Calculated properties

Si(100)-(2×1), with one H on each dimer atom, acetic acid adsorbed, 1.18 nm² cell by r2SCAN+rVV10 → minimum O(molecule)–Si(surface) distance 3.16 angstrom
methylated amorphous SiO2 with 2.8 Si-CH3/nm² and 1.4 OH/nm² (model of SiOCH), (cyclopentadienyl)trimethoxohafnium adsorbed, 1.45 nm² cell by r2SCAN+rVV10 (remark: one patch of a glass that a learned potential made; the slab may have a lower form) → minimum O(molecule)–Si(surface) distance 1.73 angstrom, minimum Hf(molecule)–O(surface) distance 2.16 angstrom, maximum relative elongation of the molecule's Hf–O bonds on adsorption 16 %, Q_Bader(adsorbate) -0.05 e